Computed values

Crystal & Symmetry & Functional & Mean Bader atomic volume of lanthanum [Å3] & Mean Bader atomic volume of hafnium [Å3] & Mean Bader atomic volume of nickel [Å3] & Mean Bader atomic volume of silicon [Å3] \\
\hline
LaHfNi2Si2 & P-3m1, trigonal & DFT (r2SCAN) & 22.8 & 12.7 & 15.6 & 19.4 \\